{"compound": "OH-terminated m-HfO2(-111) (terminal OH: 2.3 nm⁻², bridging OH: 2.3 nm⁻²)", "system": "surface Hf atom (bonded to 6 O, and to N of the adsorbate; 1.5 Å below the adsorbate-free surface's top heavy atom) beside intact adsorbed NEt3, coverage = 0.76/nm2", "method": "PBEsol ΔSCF on r²SCAN+rVV10 geometries", "remark": "its lab check passed, but had no case like this; less sure for a transition metal in a compound", "core-level Hf 4f7/2 binding-energy shift (relative to the substrate's own line) [eV]": 0.21}